Simulation summary

BN (space group F4̄3m), (112) antiphase boundary, mean of two inequivalent boundaries; r2SCAN (remark: not checked against measurements; the two boundaries charge each other, so it depends on their spacing); fault energy 7831 mJ/m²
AlN (space group P6₃mc), (112̄0) PSF, with a shift of 1/2[1-101]; LDA on r2SCAN geometries (remark: not checked against measurements); fault energy 1121 mJ/m²
intrinsic-type stacking fault lying on (111) in substitutionally disordered ZB-Cd₀.₅Hg₀.₅Te, without segregation; r2SCAN (remark: this method missed its lab check); fault energy 16.0 mJ/m²
GaN (space group P6₃mc), I2 stacking fault on (0001), under 2% tensile biaxial strain in the plane; r2SCAN (remark: not checked against measurements); fault energy 62.4 mJ/m²
Al (space group Fm3̄m), intrinsic SF on (111); r2SCAN; fault energy 159 mJ/m²; fault energy before relaxation 161 mJ/m²
Cu₃Pt (space group Pm3̄m), (001) antiphase boundary, with a shift of 1/2[110]; RPBE on r2SCAN geometries (remark: the same calculation in r2SCAN missed its lab check); fault energy -13.8 mJ/m²
intrinsic-type stacking fault lying on (111) in substitutionally disordered ZB-Zn₀.₈₃₃Mg₀.₁₆₇Se, without segregation; PBEsol on r2SCAN geometries (remark: the same calculation in r2SCAN missed its lab check); fault energy 10.2 mJ/m²
NiAl (space group Pm3̄m), (110) antiphase boundary, with a shift of 1/2[1-11], after sliding sideways from the ideal structure, under 3% tensile strain along the plane's normal, counting the work against that constant stress; PBEsol on r2SCAN geometries (remark: the same calculation in r2SCAN missed its lab check); fault energy 436 mJ/m²
AlAs (space group F4̄3m), (110) antiphase boundary, after sliding sideways from the ideal structure; LDA on r2SCAN geometries (remark: not checked against measurements); fault energy 886 mJ/m²
CdTe (space group F4̄3m), (110) antiphase boundary, after sliding sideways from the ideal structure, under 3% compressive strain along the plane's normal, counting the work against that constant stress; PBEsol on r2SCAN geometries (remark: not checked against measurements); fault energy 909 mJ/m²
Rh (space group Fm3̄m), intrinsic SF on (111), under 3% tensile strain along the plane's normal, counting the work against that constant stress; LDA on r2SCAN geometries (remark: not checked against measurements); fault energy 221 mJ/m²
InAs (space group F4̄3m), (110) antiphase boundary, after sliding sideways from the ideal structure, with 10×10²⁰ free holes per cm³; PBEsol on r2SCAN geometries (remark: not checked against measurements); fault energy 284 mJ/m²
SiC (space group P6₃mc), IDB* inversion domain boundary on (112̄0); PBEsol on r2SCAN geometries (remark: not checked against measurements); fault energy 545 mJ/m²
CdSe (space group F4̄3m), laterally shifted antiphase boundary on (110), after sliding sideways from the ideal structure; HSE06 on r2SCAN geometries (remark: not checked against measurements); fault energy 297 mJ/m²
the I2 stacking fault on (0001) in a random hcp Ru0.75Re0.25 alloy, without segregation; RPBE on r2SCAN geometries (remark: the same calculation in r2SCAN missed its lab check); fault energy 569 mJ/m²
Al₃Sc (space group Pm3̄m), CTB on (111); r2SCAN (remark: not checked against measurements); fault energy 72.7 mJ/m²
ZnTe (space group F4̄3m), (110) antiphase boundary, with 10×10²⁰ free electrons per cm³; r2SCAN (remark: not checked against measurements); fault energy 684 mJ/m²
GaP (space group F4̄3m), CTB on (111), a rotation twin, under 2% tensile biaxial strain in the plane; HSE06 on r2SCAN geometries (remark: not checked against measurements); fault energy 24.9 mJ/m²
GaAs (space group F4̄3m), CTB on (111), a rotation twin, with 2×10²⁰ free holes per cm³; HSE06 on r2SCAN geometries (remark: not checked against measurements; the cell has little or no gap); fault energy 20.5 mJ/m²
ZnO (space group P6₃mc), I2 stacking fault on (0001), with 2×10²⁰ free holes per cm³; HSE06 on r2SCAN geometries (remark: not checked against measurements); fault energy 81.2 mJ/m²
Hf (space group P6₃/mmc), (0001) intrinsic stacking fault with ...ABABCBCB... stacking, under 2% tensile biaxial strain in the plane; RPBE on r2SCAN geometries (remark: not checked against measurements); fault energy 181 mJ/m²
Pt3Ti (space group Pm-3m), superlattice intrinsic stacking fault on (111), with a shift of 1/3[-1-12]; RPBE on r2SCAN geometries (remark: the same calculation in r2SCAN missed its lab check); fault energy -49.9 mJ/m²
BAs (space group F4̄3m), (110) antiphase boundary, after sliding sideways from the ideal structure, under 3% tensile strain along the plane's normal, counting the work against that constant stress; PBEsol on r2SCAN geometries (remark: not checked against measurements); fault energy 275 mJ/m²
Ti (space group P6₃/mmc), embedded four-layer slab with cubic stacking on (0001), both faces together; r2SCAN (remark: not checked against measurements); fault energy 653 mJ/m²; fault energy before relaxation 670 mJ/m²